compound	system	method	remark	¹⁰¹Ru Fermi-contact hyperfine parameter [MHz]	dipolar hyperfine coupling T of ruthenium-101 (A∥ = a_iso + 2T) [MHz]
AlN	Ru-on-Al substitution (Ru_{Al}), charge -1, spin 1, about C3v symmetry, nucleus: Ru with 4 N at 2.11 to 2.13 Å, part of the defect and with the most spin	DD-PBE0 on HSE06 geometries	transition-metal guests' couplings missed their lab check; the ground state is unsure; the orbital term is left out, and may be large	55.3	29.8